Computed values

When an O atom (bonded to 1 In and 2 Ga; 2.35 Å from the defect) at an O vacancy (charge +2; the missing O was bonded to 1 In and 2 Ga; nearest metals Ga at 2.4 Å, In at 2.5 Å, Ga at 2.5 Å, Zn at 2.9 Å and Zn at 3.3 Å) in amorphous phase of In-Ga-Zn-O with 1:3:2 cation stoichiometry is calculated with r2SCAN meta-GGA (remark: such values missed their lab check; a learned potential made the glass), the ¹⁷O NMR quadrupolar coupling parameter C_Q is 5.61 MHz and the quadrupolar asymmetry parameter ηQ is 0.04.
We ran HSE06 on r²SCAN geometries on an O atom (bonded to 2 Ga and 1 Zn; to 2 Ga without the defect; 3.22 Å from the defect) at an O vacancy holding two H (charge +2; as one H on metal and a hydroxyl; the missing O was bonded to 2 Ga and 1 Zn; nearest metals Ga at 1.5 Å, Zn at 2.4 Å, Ga at 2.5 Å, Zn at 3.1 Å and Zn at 3.3 Å) in amorphous ternary oxide containing gallium and zinc in a mole ratio of 1 to 1 (remark: such values missed their lab check; a learned potential made the glass) and found that its ¹⁷O NMR quadrupolar coupling parameter C_Q is 6.03 MHz.
We ran r²SCAN with semicore states on an O atom (bonded to 2 In and 2 Zn at 1.97 to 2.23 Å) in amorphous ternary oxide containing indium and zinc in a mole ratio of 1 to 2 (defect-free, quenched sample 6) (remark: such values missed their lab check; a learned potential made the glass) and found that its ¹⁷O NMR quadrupolar coupling parameter C_Q is 2.00 MHz.
When an O atom (bonded to 2 Ga and 1 Zn; 2.88 Å from the defect) at an O vacancy with one H 2.2 Å away (charge -1; as H on metal; the missing O was bonded to 4 In; the metals nearest to the vacant site are In at 1.8 Å, In at 2.0 Å, In at 2.4 Å, In at 2.6 Å and In at 3.7 Å) in amorphous phase of In-Ga-Zn-O with 3:1:1 cation stoichiometry is calculated with LAK on r²SCAN geometries (remark: such values missed their lab check; a learned potential made the glass; it may ionize in a larger cell; metals trap two of the electrons, and in HSE06 such forms are almost never as stable as charge +1), the ¹⁷O NMR quadrupolar coupling parameter C_Q is 3.91 MHz.
When an O atom (bonded to 3 Ga at 1.84 to 1.92 Å) in amorphous ternary oxide containing gallium and zinc in a mole ratio of 5 to 1 (defect-free, quenched sample 4) is calculated with r²SCAN with semicore states (remark: such values missed their lab check; a learned potential made the glass), the ¹⁷O NMR quadrupolar coupling parameter C_Q is 6.28 MHz.
When an O atom (bonded to 2 Ga and 1 Zn; to 2 Ga and 2 Zn without the defect; 2.70 Å from the defect) at interstitial H (charge -1; as a hydroxyl; nearest metals Zn at 2.4 Å, Ga at 2.4 Å, Ga at 2.6 Å, Ga at 2.8 Å and Zn at 3.1 Å) in amorphous phase of In-Ga-Zn-O with 1:3:6 cation stoichiometry is calculated with HSE06 on r²SCAN geometries (remark: such values missed their lab check; a learned potential made the glass; metals trap two of the electrons, and in HSE06 such forms are almost never as stable as charge +1), the ¹⁷O NMR quadrupolar coupling parameter C_Q is 4.31 MHz.
When an O atom (bonded to 2 Ga and 2 Zn; 3.90 Å from the defect) at an O vacancy (charge 0; the missing O was bonded to 2 In and 1 Zn; nearest metals In at 1.9 Å, Zn at 2.3 Å, Zn at 2.6 Å, In at 2.7 Å and Zn at 3.2 Å) in amorphous phase of In-Ga-Zn-O with 2:1:2 cation stoichiometry is calculated with r2SCAN meta-GGA (remark: such values missed their lab check; a learned potential made the glass; it may ionize in a larger cell), the ¹⁷O NMR quadrupolar coupling parameter C_Q is 1.83 MHz and the quadrupolar asymmetry parameter ηQ is 0.21.
We ran LAK on r²SCAN geometries on an O atom (bonded to 5 Zn at 1.95 to 2.27 Å) in amorphous ternary oxide containing gallium and zinc in a mole ratio of 1 to 5 (defect-free, quenched sample 7) (remark: such values missed their lab check; a learned potential made the glass; the sign means little, as η is near 1) and found that its ¹⁷O NMR quadrupolar coupling parameter C_Q is -3.09 MHz.